(141)-oriented Ca3Si2As4 surface in P2_1/c, no. 14, outermost layer 3 Si, subsurface Si, from the bulk band edges by r2SCAN meta-GGA -> E_vac − E_VBM 4.34 eV
La2NiO3F2 in Cccm, (010) surface, ending in half a plane of O over F, from the bulk band edges by HSE06 hybrid DFT -> E_vac − E_VBM 6.55 eV